{"formula": "β-Si3N4(0001) surface terminated with 6.0 NH2 and 6.0 NH per nm²", "case": "band of the symmetric N-H stretch of weakly hydrogen-bonded NH2 bonded to Si (one mode per cell) at the reacting site before the step N-H* + SiCl4 → N-SiCl3* + HCl, 1.5 nm² surface cell", "xc": "DFT-PBEsol", "remark": "such values missed their lab check in r2SCAN+rVV10", "harmonic wavenumber [cm^-1]": 3367}
{"formula": "tetragonal strontium titanium oxide", "case": "point defect Re_Ti, charge +2, spin 1/2, about C1 symmetry, nucleus: O with 1 Re at 1.95 Å, 1 Ti at 2.02 Å and 2 Sr at 2.72 to 2.74 Å, 1.95 Å from the atom with the most spin", "xc": "hybrid DFT (HSE06)", "remark": "some of the distortion may be the host's own", "¹⁷O HFC principal value Aii (lowest in magnitude) [MHz]": 7.80, "¹⁷O HFC principal value Aii (second largest in magnitude) [MHz]": 8.47, "¹⁷O A-tensor eigenvalue of largest magnitude [MHz]": -24.8, "core contribution to the ¹⁷O Fermi contact term [MHz]": 7.71}
{"formula": "indium grain-boundary diffusion along the CSL Σ5 (310)[001] symmetric tilt boundary in face-centred cubic rhodium", "xc": "DFT-PBEsol", "remark": "the same calculation in r2SCAN missed its lab check; may depend on the cell's width", "Q = E_f + Em along [001] (E_f = 0 if no defect must form) [eV]": 2.09, "Q = E_f + Em along [1-30] (E_f = 0 if no defect must form) [eV]": 2.36, "activation energy in the easiest direction minus the bulk value [eV]": -1.68, "difference between grain-boundary and bulk activation energies plus segregation energy (lowest-barrier direction) [eV]": -2.45}
{"formula": "amorphous Al2O3 (bare surface)", "case": "etch step CH3F(g) → CH3 (on 1 O) + F (on 1 Al), with the surface's O-Al and O-Al formed, and O-Al parted (CH3F breaking its C-F bond), cell area 1.11 nm²", "xc": "r2SCAN+rVV10", "remark": "one patch of a glass that a learned potential made", "outward supercell dipole with surface-bound products minus that of the starting surface [e Å]": -0.29}
{"formula": "Co (cobalt)", "sg": "Fm-3m", "case": "foreign Si atom on the (111) crystal face, unreconstructed vicinal (332), close-packed B-type steps (triangular microfacet), terrace width 11.3 Å, one Si per 7.3 Å of step length, Si adatom at an hcp terrace site", "xc": "DFT-PBEsol", "vertical distance above the unrelaxed terrace plane [Å]": 1.63, "closest Si-Co contact [Å]": 2.22}
{"formula": "clean InAs (110)", "case": "reaction NH3(g) → NH2* + H* (dissociative adsorption; NH2 goes to the In atom and H to the As atom) at two bonded surface atoms (bare In and bare As), 1.57 nm² supercell", "xc": "r2SCAN+rVV10", "remark": "this method missed its lab check on barriers", "Ea from the adsorbed state [eV]": 2.15, "transition state energy with respect to the isolated reactants [eV]": 0.98, "barrier for the reverse reaction [eV]": 0.45}
{"formula": "amorphous mixed oxide of indium, gallium and zinc in the atomic proportions 1:1:2", "case": "In atom (with a share of the trapped electrons; neighbours O at 2.10, 2.19, 2.20 and 2.30 Å; nearest metal Zn at 2.87 Å; 1.86 Å from the defect) at an O vacancy (charge 0; the missing O was bonded to 1 In, 1 Ga and 2 Zn; nearest metals Zn at 1.8 Å, In at 1.9 Å, Zn at 1.9 Å, Ga at 2.5 Å and Zn at 3.4 Å)", "xc": "DFT (r2SCAN)", "remark": "such values missed their lab check, which had only other elements; a learned potential made the glass", "¹¹⁵In C_Q [MHz]": -180, "η (EFG)": 0.14}
{"formula": "the reaction Al(CH3)3* → Al(CH3)2* + CH3* on Al/Sc-terminated Al3Sc(111) precovered with 2.5 (MeCp) per nm²", "case": "2.03 nm² cell", "xc": "harmonic transition-state theory on RPBE//rev-vdW-DF2", "remark": "the surface itself rearranges; the layer rearranges into a higher form than its reference, and a lower one may exist; may include a further rebuilding of the surface", "log10 of the backward rate constant in site⁻¹ s⁻¹ at 300 °C and unit coverages": 7.8}
{"formula": "hydrogen-passivated (2×1) reconstruction of the germanium (001) surface, outside the reaction site", "case": "reaction SiH2Cl* + H* → SiH2* + HCl(g) (elimination from an adsorbed fragment; the group's Cl leaves with the other site's H) at neighbouring atoms of two dimers in one row (Ge-SiH2Cl and Ge-H), 2.56 nm² supercell", "xc": "HSE06-D3(BJ)//r2SCAN+rVV10 with a ωB97M-V cluster correction", "remark": "not checked against measurements; the path ends above the lowest product, and the step's own rise may be far lower; the path's product lies well above the lowest", "effective energy barrier including the desorption step (largest climb from any state to any later state) [eV]": 3.14}
{"formula": "amorphous In-Zn oxide (In:Zn = 1:2)", "case": "O atom (neighbours Zn at 1.89 Å (which has 4 O), Zn at 1.93 Å (3 O), Zn at 2.00 Å (4 O), Zn at 2.24 Å (4 O); 2.97 Å from the defect) at an O vacancy holding one H (charge +1; as H on metal; the missing O was bonded to 4 Zn; nearest metals Zn at 1.9 Å, Zn at 1.9 Å, Zn at 2.4 Å, Zn at 3.1 Å and Zn at 3.2 Å)", "xc": "DFT (r2SCAN)", "remark": "not checked against measurements; a learned potential made the glass; without the cell's charged background, about 0.2 eV higher per unit of positive charge; with the core hole its sign may differ", "initial-state ΔBE(O 1s) vs. the O mean in the defect-free film [eV]": 0.03, "change in the atom's initial-state O 1s binding energy on introducing the defect [eV]": 0.44}
{"formula": "amorphous In-Ga-Zn oxide (In:Ga:Zn = 2:1:1)", "case": "O atom (neighbours Zn at 1.99 Å (which has 4 O), Zn at 2.04 Å (4 O), In at 2.11 Å (4 O), In at 2.23 Å (6 O)), defect-free, quenched sample 8, 1 eV broadening, energy scale calibrated to ZnO's measured peak", "xc": "LAK with a full core hole on r2SCAN geometries", "remark": "not checked against measurements; a learned potential made the glass", "height of the only peak in the O K-edge absorption cross-section [Mb]": 1.38}
{"formula": "the gas-phase reaction Hf(CH3O)(MeCp)2(CH3) + SiH(NH2)3 → HfH(CH3O)(MeCp)(CH3) + Si(NH2)3(cyclo[C(CH3)CHCHCHCH])", "case": "second reactant: a molecular model of a hydride on nitride; surface modeled: silicon nitride", "xc": "transition-state theory with Eckart tunneling on ωB97M-V//ωB97X-D3(BJ)", "remark": "not checked against measurements; another of the model's groups binds in the highest saddle, which may lie too low", "common logarithm of the limiting high-pressure reaction probability per collision at 100 °C": -30.5, "common logarithm of the limiting high-pressure reaction probability per collision at 200 °C": -25.7, "common logarithm of the limiting high-pressure reaction probability per collision at 300 °C": -22.5, "common logarithm of the limiting high-pressure reaction probability per collision at 400 °C": -20.3}
{"formula": "AlN (aluminum nitride)", "sg": "F-43m", "case": "fully relaxed (111)[1-10] shear deformation", "xc": "RPBE", "remark": "the same calculation in r2SCAN missed its lab check", "ideal shear strength (first maximum of the true stress) [GPa]": 13.7}
{"formula": "amorphous mixed oxide of indium, gallium and zinc in the atomic proportions 3:2:1", "case": "O atom (bonded to 1 In and 2 Ga; to 3 In and 1 Ga without the defect; 2.72 Å from the defect) at an O vacancy holding one H (charge -1; as H on metal; the missing O was bonded to 2 In and 2 Ga; nearest metals Ga at 1.6 Å, Ga at 1.7 Å, In at 2.5 Å, In at 2.9 Å and In at 3.5 Å)", "xc": "DFT (r2SCAN)", "remark": "not checked against measurements; a learned potential made the glass; metals trap two of the electrons, and in HSE06 such forms are almost never as stable as charge +1; includes a lasting rearrangement of the glass; without the cell's charged background, about 0.2 eV higher per unit of positive charge; with the core hole its sign may differ", "initial-state ΔBE(O 1s) vs. the O mean in the defect-free film [eV]": 0.03, "change in the atom's initial-state O 1s binding energy on introducing the defect [eV]": 0.23}
{"formula": "CdTe (cadmium telluride)", "sg": "F-43m", "case": "Ag interstitial at the perfect screw dislocation, Burgers vector 1/2⟨110⟩, line along ⟨110⟩, core structure: shuffle set, in the middle of a six-membered ring, one defect per 18.5 Å of line", "xc": "dielectric-dependent r2SCAN hybrid on r2SCAN geometries", "remark": "the same calculation in r2SCAN missed its lab check in Si; the core shifts or is rebuilt, so it depends on the defects' spacing", "defect–dislocation interaction energy at defect charge q = +1, with attraction counted as positive [eV]": 0.62}
{"formula": "extra O atom at an interstitial site near the amorphous SiO2/amorphous InGaZnO4 interface", "case": "1.2 Å into the amorphous InGaZnO4 from interface 1, bonded to 1 In + 1 O at charge +2, bonded to 2 Ga + 1 In at charge -2, Fermi level at the VBM of amorphous InGaZnO4, against O2 molecules", "xc": "DFT (r2SCAN)", "remark": "one site in one model; the defect moves or rebonds away from this site; not checked against measurements", "formation energy (q = 0) [eV]": 1.14}